We ran r2SCAN meta-GGA on a Mo$_5$N$_6$(10$\bar{1}$3) slab [P6$_3$/mcm] and found that its work function Φ is 4.06 eV.
We ran VASP (PBEsol with hybrid band edges) on lithium-doped SnSe with a dopant concentration of 10^20.2 cm⁻³, annealed at 275 °C after growth at 600 °C, an anion share of 1 and a hydrogen partial pressure of 10^−2.5 bar and found that its base-10 logarithm of the hole concentration per cm³ is 20.19, its acceptor level E$_A$ is 0.00087 eV, its log10 of the solid solubility limit in atoms/cm³ is 20.03 and its dopant supersaturation is 0.0695 eV.
When a TlAlF$_6$(01$\bar{1}$2) slab [R$\bar{3}$] is calculated with band alignment in G0W0 (on r²SCAN's bands), the ionization energy (G0W0) is 12.94 eV and the depth of the G0W0 conduction band minimum below the vacuum level at the most stable surface is 5.74 eV.
When a Ba$_3$Al$_5$(0001) slab [P6$_3$/mmc] (a different cut) is calculated with DFT (PBE), the surface formation energy is 0.46 J/m^2.
When DyCoSi3 [P-6m2] is calculated with r2SCAN meta-GGA, the shear modulus is 105 GPa and the modulus of elasticity is 251 GPa.
We ran r²SCAN+rVV10 on Pb$_3$S$_2$F$_2$ [R$\bar{3}$m] and found that its volume per atom is 22.4 Å³ per atom.
We ran LDA against the same mixture on Hf2Ni3Ge4 [Cmce] (compare: mixture) and found that its ΔE$_{LDA}$ vs. competing-phase mixture is 26 meV atom⁻¹.
When a PtBe(101) slab [P4/mmm] is calculated with DFT (PBE), the surface formation energy is 1.62 J/m^2.
When Zn-doped GaAs (10^18.5 cm⁻³) grown at 800 °C with an anion share of 0 is calculated with VASP (PBEsol), the base-10 logarithm of the hole concentration per cm³ is 18.50, the acceptor level E$_A$ is 0.0212 eV and the dopant supersaturation is -0.600 eV.
When ErLuCl$_6$ [Amm2] is calculated with r²SCAN+rVV10 (remark: 4f levels left out), the calculated energy gap is 4.09 eV.
We ran DFT (PBE) on Pt2BeB2 [I4/mmm] and found that its density is 12.82 g cm⁻³, its decomposition energy ΔE$_d$ (compound minus competing phases) is 194 meV atom⁻¹, its atomization energy per atom is 5.64 eV/atom and its electronic density of states at the Fermi level N(E$_F$) is 0.30 per eV per atom.
When ThTeF$_2$ [Cmcm] is calculated with r²SCAN+D4, the density is 7.05 g cm⁻³ and the decomposition energy ΔE$_d$ (compound minus competing phases) is 20 meV atom⁻¹.
When MgGa2GeO6 [R3] is calculated with r²SCAN+rVV10, the volume per atom is 9.5 Å³ per atom.
We ran DD-r²SCANH on farringtonite Mg$_3$(PO$_4$)$_2$ [P2$_1$/c] and found that its excess of the smallest direct bandgap over the fundamental bandgap at the DD-r2SCANH level is 0.03 eV.
We ran r²SCAN+rVV10 on Na2SnCl6 [R-3] and found that its electron effective mass m* is 1.42 m_e.
We ran r²SCAN+D4 on beta-NbON and found that its density is 6.39 g cm⁻³ and its decomposition energy ΔE$_d$ (compound minus competing phases) is -78 meV atom⁻¹.
When a MgHg(211) slab [Pm$\bar{3}$m] is calculated with DFT (PBE), the surface formation energy is 0.56 J/m^2.
When Th$_3$RuIr$_2$Sn$_3$ [P$\bar{6}$2m] is calculated with r2SCAN meta-GGA, the total magnetic moment per atom is 0.00 μB/atom.
We ran VASP (r²SCAN) on GaP containing 2×10¹⁶ cadmium atoms/cm³ at a strain of +0.6% and found that its E$_{bind}$ is 64.6 meV, its ⟨r²⟩^(1/2) is 1.83 nm and its carrier freezeout temperature (T$_{fo}$) is 161 K.
When Na$_3$InV$_2$O$_8$ [C2/m] is calculated with r2SCAN meta-GGA, the ΔE$_f$ is -2.37 eV/atom.
When an antifluorite Rh$_2$P(111) slab is calculated with r²SCAN+rVV10, the surface formation energy is 2.04 J/m^2.
We ran DFT (PBE) on LiC$_2$ [P6/mmm] and found that its volume per atom is 6.8 Å³ per atom.
We ran r2SCAN meta-GGA on a SrNi$_2$Ge$_2$(112) slab [I4/mmm] (non-spin-polarized) and found that its work function Φ is 3.70 eV.
When YNpO$_4$ [R$\bar{3}$m] is calculated with r2SCAN meta-GGA, the density is 8.49 g cm⁻³, the decomposition energy ΔE$_d$ (compound minus competing phases) is -34 meV atom⁻¹ and the atomization energy per atom is 6.95 eV/atom.
When Li$_2$MgCl$_4$ [Imma] is calculated with r²SCAN+U, scaled to measurement, the Mn²⁺ luminescence energy from r2SCAN+U is 1.96 eV.
When Ag3AsS4 [Pmn21] is calculated with a fit to the RPA's screening (on r²SCAN's bands), the screening wave vector is 1.25 Å⁻¹.
When F on strained Si(111) (ε = +1%) is calculated with DFT (PBEsol) (remark: counted from the hydrogen-terminated face), the surface stress increment is -0.358 N/m.
When Ce$_3$Co$_2$Ge$_2$ [Immm] is calculated with r2SCAN meta-GGA, the density is 7.72 g cm⁻³, the decomposition energy ΔE$_d$ (compound minus competing phases) is 92 meV atom⁻¹, the atomization energy per atom is 4.68 eV/atom and the electronic density of states at the Fermi level N(E$_F$) is 0.89 per eV per atom.
When GaTeI [Pnnm] is calculated with HSE06 hybrid DFT, the calculated energy gap is 2.37 eV.
We ran band-to-band tunnelling in the simulated diode, from HSE06-matched PBE bands on 0.8 µm of AlAs, doped to 5e15 cm⁻³ (remark: an upper limit) and found that its log10(J$_{tunnel}$) at V$_{BR}$ is -20 A/cm².
When NaYIn$_2$Br$_6$ [P2$_1$/c] is calculated with DFT (PBE), the total magnetic moment per atom is 0.00 μB/atom.
When BaGeCl$_4$ [P2$_1$] is calculated with vdW-DF-cx, the density is 3.60 g cm⁻³.